Computed values

Q: What does r2SCAN + SOC give for MgWO4 (Pbcn, #60)?
A: The spin-splitting energy ΔE (VB) is 0.00 meV, the valence-band linear Rashba/Dresselhaus spin-splitting coefficient is 0.00 eV Å, the conduction-band spin splitting is 0.00 meV and the conduction band spin splitting parameter α_c is 0.00 eV Å.

Q: What does r2SCAN + SOC give for KH2SCl (Pmma)?
A: The spin-splitting energy ΔE (VB) is 0.00 meV, the valence-band linear Rashba/Dresselhaus spin-splitting coefficient is 0.00 eV Å, the conduction-band spin splitting is 0.00 meV and the conduction band spin splitting parameter α_c is 0.00 eV Å.

Task: estimate the r2SCAN + SOC result for ScGaMoO6 (P42nm).
Answer: spin-splitting energy ΔE (VB) 0.00 meV and conduction-band spin splitting 0.00 meV

Q: What does r2SCAN + SOC give for CsZn4(BO3)(PO4)2 (P21/m, #11)?
A: The spin-splitting energy ΔE (VB) is 0.00 meV, the valence-band linear Rashba/Dresselhaus spin-splitting coefficient is 0.00 eV Å, the conduction-band spin splitting is 0.00 meV and the conduction band spin splitting parameter α_c is 0.00 eV Å.

Task: estimate the r2SCAN + SOC result for Cs3Sn2(SO4)2Cl3 (C2/m, #12).
Answer: spin-splitting energy ΔE (VB) 0.00 meV, valence-band linear Rashba/Dresselhaus spin-splitting coefficient 0.00 eV Å, conduction-band spin splitting 0.00 meV and conduction band spin splitting parameter α_c 0.00 eV Å

Q: What does r2SCAN + SOC give for LiLaTe2 (Pmmn, #59)?
A: The spin-splitting energy ΔE (VB) is 0.00 meV, the valence-band linear Rashba/Dresselhaus spin-splitting coefficient is 0.00 eV Å, the conduction-band spin splitting is 0.00 meV and the conduction band spin splitting parameter α_c is 0.00 eV Å.

Q: What does r2SCAN + SOC give for PbWO3(SeO3) (P-1)?
A: The spin-splitting energy ΔE (VB) is 0.00 meV, the valence-band linear Rashba/Dresselhaus spin-splitting coefficient is 0.00 eV Å, the conduction-band spin splitting is 0.00 meV and the conduction band spin splitting parameter α_c is 0.00 eV Å.

Q: What does r2SCAN + SOC give for Cs2CaHg2Se4 (C2/m, #12)?
A: The spin-splitting energy ΔE (VB) is 0.00 meV, the valence-band linear Rashba/Dresselhaus spin-splitting coefficient is 0.00 eV Å, the conduction-band spin splitting is 0.00 meV and the conduction band spin splitting parameter α_c is 0.00 eV Å.

Q: What does r2SCAN + SOC give for C10H10N2O8 (P-1)?
A: The spin-splitting energy ΔE (VB) is 0.00 meV, the valence-band linear Rashba/Dresselhaus spin-splitting coefficient is 0.00 eV Å, the conduction-band spin splitting is 0.00 meV and the conduction band spin splitting parameter α_c is 0.00 eV Å.

Q: What does r2SCAN + SOC give for HgBeS2 (Pmn21)?
A: The spin-splitting energy ΔE (VB) is 17 meV, the valence-band linear Rashba/Dresselhaus spin-splitting coefficient is 0.37 eV Å, the conduction-band spin splitting is 0.00 meV and the conduction band spin splitting parameter α_c is 0.06 eV Å.

Task: estimate the r2SCAN + SOC result for CaLaAgS3 (Cmcm, #63).
Answer: spin-splitting energy ΔE (VB) 0.00 meV, valence-band linear Rashba/Dresselhaus spin-splitting coefficient 0.00 eV Å, conduction-band spin splitting 0.00 meV and conduction band spin splitting parameter α_c 0.00 eV Å

Task: estimate the r2SCAN + SOC result for C14H18BrNO4S (P21, #4).
Answer: spin-splitting energy ΔE (VB) 14 meV, valence-band linear Rashba/Dresselhaus spin-splitting coefficient 0.10 eV Å and conduction-band spin splitting 0.00 meV